clean Ru(0001), reaction Ru(EtCp)2 → C14H17Ru* + H* (by C-H scission; Ru(EtCp)2 = bis(ethylcyclopentadienyl)ruthenium) at a full inhibitor layer of 1-hexene (bound by BuCHCH2 → C6H11* + ½ H2; 4.4 per nm²), 1.57 nm² supercell | r2SCAN+rVV10 | Bader charge of the reacting C atom at the transition state -0.18 e | Bader charge of the reacting H atom at the transition state -0.04 e